Simulation summary

ωB97X-D3(BJ) run on transition state of the gas-phase oxidative addition Ru(dmbd)(CO)2 + HCl → RuH(dmbd)Cl(CO)2, singlet path, step 2 of 2; dmbd: 2,3-dimethylbutadiene finished: r_Cl–H (bond cleaved in the reaction) = 1.62 Å, MBO(Cl–H) for the bond broken during the reaction = 0.39, r_Ru–Cl (bond formed during the reaction) = 2.50 Å, Mayer bond order (MBO) of the Ru–Cl bond created during the reaction = 0.59, r_Ru–H (bond formed during the reaction) = 1.66 Å, Mayer bond order (MBO) of the Ru–H bond created during the reaction = 0.49
RPBE on rescaled PBEsol geometries run on CoAl (Pm-3m, cubic), suspended (110)-oriented film, 1.2 nm in thickness,, 6 layers of atoms, upper face decorated with ordered fluorine adatoms at an areal density of 8.9 nm⁻² (remark: not checked against measurements) finished: surface binding energy per adsorbed F atom with respect to ½ F2 (negative if favourable, not ZPE-corrected) = -3.41 eV